Simulation summary

crystal, space group, system, functional, result
SnCGeSi5, Pmm2, -, rev-vdW-DF2, density of states within about 0.4 eV of the Fermi level 0.116 states/eV per atom; energy of mixing from Sn2GeSi5 and C2GeSi5 in the Pmm2 structure 141.6 meV/atom
TiMo3Se2Te6, P3m1, -1% axial strain in the [1-100] direction, optB88-vdW, density of states within about 0.4 eV of the Fermi level 0.342 states/eV per atom
Ba4Zn4SiGePb2, Imm2, -, HISS, density of states within about 0.4 eV of the Fermi level 0.238 states/eV per atom; energy of mixing from Ba2Zn2SiPb and Ba2Zn2GePb in the P-6m2 structure -0.184 meV/atom
lanthanum cobalt arsenide LaCo2As2, Fmmm, -, PBEsol+SOC, "density of states within about 0.4 eV of the Fermi level 0.732 states/eV per atom; largest spin moment on one atom 0.808 μB; largest orbital moment on one atom, in size 0.056 μB"
calcium silver zinc phosphide Ca3Ag2Zn2P4, P-3m1, -, r²SCAN+SOC, density of states within about 0.4 eV of the Fermi level 0.069 states/eV per atom
Ga5Al3N6As2, P3m1, -, DFT-r2SCAN, density of states within about 0.4 eV of the Fermi level 0.089 states/eV per atom
intermetallic NbPd2, C2/m, -, DFT-PBEsol, density of states within about 0.4 eV of the Fermi level 0.629 states/eV per atom; highest zone-centre vibration of the computed cell 235.2 cm⁻¹
Cu3AsSe4, I-42m, -, DFT (LDA), density of states within about 0.4 eV of the Fermi level 0.425 states/eV per atom
intermetallic Mg4RhNi, I422, -, OFR2, density of states within about 0.4 eV of the Fermi level 0.465 states/eV per atom
hafnium tin platinum selenide Hf2SnPtSe8, P2/m, "uniaxial strain ∥ [100]: +2.4%, transverse dimensions constant", DFT (LDA), density of states within about 0.4 eV of the Fermi level 0.274 states/eV per atom
intermetallic HfSc3Ta4Ga4, I4mm, -3% axial strain in the [100] direction, DFT (LDA), density of states within about 0.4 eV of the Fermi level 0.782 states/eV per atom
lanthanum monochloride, C2/m, -, r²SCAN+D3(BJ), density of states within about 0.4 eV of the Fermi level 0.789 states/eV per atom